crystal & symmetry & case & theory & share of the density of states projected onto magnetic ions at the poorer gap edge in dynamical mean-field theory (0 if there is no gap or a wide band sets it) [%] \\
\hline
hexagonal lithium nickel nitride (Li$_5$NiN$_2$) & P6/mmm & double counting: following, kelvin: 600 & PBEsol+DMFT at 600 K & 46 \\